Computed values

orthorhombic Sr2Sn(100) covered by face-centered cubic Ag(111) by r2SCAN+rVV10 → shortest interatomic distance across the interface 2.78 Å, interface dipole barrier 2.45 eV
tetragonal BaMoO4(001) on top of tetragonal ZrO2(001) by r2SCAN+rVV10 with HSE06 band edges → VBM of the film relative to the substrate -0.303 eV, CBM of the film relative to the substrate -0.470 eV
tetragonal AgAlS2(101) covered by cubic KMgF3(110) by r2SCAN+rVV10 → work per unit area to separate the interface into two free surfaces 1.14 J/m², shortest interatomic distance across the interface 1.79 Å, interface dipole barrier -1.56 eV
Cu3ScO6 in Cmmm, no. 65 by r2SCAN → B_0 194 GPa
orthorhombic ZnSiN2(100) on top of hexagonal AlN(10-10) by r2SCAN+rVV10 with HSE06 band edges → VBM of the film relative to the substrate 0.494 eV, CBM of the film relative to the substrate -0.271 eV
a-Al2O3 with a ReTi metal gate by r2SCAN (remark: a learned potential made the glass) → vacuum work function of the separated metal slab 3.48 eV, unrelaxed work of separation 3.51 J/m²
ordered MgGeAs0.5P1.5 in C2, no. 5 by HSE06 with spin-orbit coupling where it matters, over all directions → average electron effective mass 0.37 m0
cubic LaSb(100) covered by delafossite PtCoO2(11-20) by r2SCAN+rVV10 → work per unit area to separate the interface into two free surfaces 2.20 J/m², shortest interatomic distance across the interface 2.25 Å, ΔΦ (film relative to the substrate) 0.928 eV